Simulation summary

Q: What does r2SCAN+rVV10 give for Ag substituting for Al in Pt2CuAl in P4/mmm (1 in 8)?
A: The density of states N(E) averaged over approximately E_F ± 0.4 eV is 0.250 states/eV per atom.

Task: estimate the r2SCAN-L result for a neutral Al-on-Ga antisite in RuGa2Al6 in P31m (27-atom cell).
Answer: density of states N(E) averaged over approximately E_F ± 0.4 eV 0.282 states/eV per atom

Task: estimate the r2SCAN+D3(BJ)-ATM result for a neutral As monovacancy (site 3 of 4) in monoclinic In₃Ga₃As₄Sb₂ in Pm, monoclinic (relative to the pure elements, supercell of 24 atoms).
Answer: defect formation energy 2.37 eV

Q: What does r2SCAN+rVV10 give for In substituting for Ge in Mg2Co2Ge in P4/mbm (25% In) (remark: doubtful: the run may have ended in a false, metastable or unconverged electronic or spin state)?
A: The density of states N(E) averaged over approximately E_F ± 0.4 eV is 0.607 states/eV per atom, the spin polarization P close to the Fermi level is -23.78 %, the cell spin magnetic moment is 6.971 Bohr magnetons and the largest on-site spin moment is 1.098 Bohr magnetons.

Q: What does PET-OMAD-S (machine-learned potential) give for Ga4AlPSb4 in Imm2?
A: The elastic Debye temperature θ_D is 259.9 K.

Q: What does GGA-PBEsol give for Au substituting for V in orthorhombic CaVO3 in Pnma (1 in 8)?
A: The density of states N(E) averaged over approximately E_F ± 0.4 eV is 0.307 states/eV per atom.

Task: estimate the r²SCAN result for Ge-site vanadium in stannite-type Cu₂ZnGeTe₄ (1 out of 5) (remark: doubtful: the k-mesh, or the interpolation on it, may be too coarse).
Answer: mean distance between the dopant and its 4 nearest neighbours 2.636 angstrom

Q: What does BEEF-vdW give for Te-site I in monoclinic CoTeBr in Cm, monoclinic (1 out of 12) (remark: doubtful: it includes the strain energy of another functional's geometry)?
A: The energy of substitution is 0.59 eV.